Compound  Theory  Minimum adsorbate–surface Si–W distance [angstrom]  Minimum adsorbate–surface O–W distance [angstrom]  Largest C-Si bond length inside the adsorbate [angstrom]  Adsorbate Si–O bond length [angstrom]
Si(CH<sub>3</sub>)<sub>2</sub>(OH) on the (110) surface of tungsten  rev-vdW-DF2  2.56  2.22  1.91  1.78